Simulation summary

Q: What does PET-OMAD-S (machine-learned potential) give for the orthorhombic GaIn2(010) surface (space group Fmmm) (d_slab = 4.8 Å) (remark: doubtful)?
A: The specific surface energy is 0.5 J/m².

Task: estimate the PBEsol result for the (100) surface of monoclinic yttrium tantalate (YTaO4) (space group P21) (d_slab = 15.3 Å).
Answer: ionization potential 6.8 eV

Task: estimate the PBE result for InAl2GaO6 (space group R3).
Answer: conduction-band effective mass 0.30 m_0

Q: What does PBE give for a nanosheet of GeAsSe?
A: The calculated maximum gap around the Fermi energy is 1.771 eV and the calculated HOMO-LUMO gap is 1.771 eV.